Calculated properties

formula	case	functional	remark	areal density of contacts from the film's O to the electrode's Ir [per nm²]	shortest length of contacts from the film's O to the electrode's Ir [Å]	mean length of contacts from the film's O to the electrode's Ir [Å]	areal density of contacts from the film's Ti to the electrode's O [per nm²]	shortest length of contacts from the film's Ti to the electrode's O [Å]	mean length of contacts from the film's Ti to the electrode's O [Å]
IrO2(110)/PbTiO3(001)/IrO2(110) capacitor (P4mm film, O-terminated electrodes) under short-circuit conditions	11 cation planes thick, ending in TiO2, rutile IrO2 strained to fit the film, abrupt single-domain model, at the interface that the polarization points away from	r2SCAN+rVV10	not checked against measurements; an electrode reconstructed; the film reconstructed here	5.3	1.97	2.01	4.0	2.04	2.09